First-principles data

According to r²SCAN+D3(BJ), In<sub>2</sub>GaAlSb<sub>4</sub> (space group P3m1, No. 156) (remark: doubtful: it includes the strain energy of another functional's geometry) has a ΔH<sub>f</sub> of -0.17 eV per atom.
At the DFT (r2SCAN) level, TiSi<sub>3</sub>O<sub>8</sub> (space group P-6m2, No. 187) (ordering with P-6m2 symmetry, 30% of pairs unlike) (remark: doubtful: it includes the strain energy of another functional's geometry) shows a ΔH<sub>f</sub> of -3.05 eV per atom.
According to DFT-PBEsol, MnSe2 (space group Pnma) has a ΔH<sub>f</sub> of -0.41 eV per atom. Experimentally, MnSe2 (Pa-3) has a formation enthalpy of -40 kcal/mol.
According to DFT-PBEsol, HfSn<sub>3</sub>O<sub>8</sub> (space group P-42m, No. 111) has a ΔH<sub>f</sub> of -2.08 eV per atom.
At the MACE-MPA-0 (machine-learned potential) level, TaMo (space group Cmmm, No. 65) shows a ΔH<sub>f</sub> of -0.10 eV per atom.
According to PET-MAD-S 1.6 (machine-learned potential), ScSbSeTe<sub>2</sub> (space group Imm2, No. 44) has a ΔH<sub>f</sub> of -0.60 eV per atom.
At the SevenNet-0 (machine-learned potential) level, ordered NiGe<sub>0.5</sub>Si<sub>0.5</sub> (space group Pmn2<sub>1</sub>, No. 31) shows a ΔH<sub>f</sub> of -0.40 eV per atom.
According to DFT-PBEsol, CdHgZn<sub>2</sub>Te<sub>4</sub> (space group I-4, No. 82) has a ΔH<sub>f</sub> of -0.33 eV per atom.
At the DFT (r2SCAN) level, Ti<sub>4</sub>S<sub>5</sub>TeSe<sub>2</sub> (space group Cm, No. 8) shows a ΔH<sub>f</sub> of -1.36 eV per atom.
According to DFT (LDA), EuSi<sub>6</sub> (space group Cmcm, No. 63) has a ΔH<sub>f</sub> of -0.19 eV per atom.
According to TPSS, ordered Ta<sub>0.5</sub>Nb<sub>0.5</sub>N (space group Imm2, No. 44) (remark: doubtful: it includes the strain energy of another functional's geometry) has a ΔH<sub>f</sub> of -1.16 eV per atom.
According to PBE+D4, Sb2OTe2 (space group P4/nmm) has a ΔH<sub>f</sub> of -0.35 eV per atom.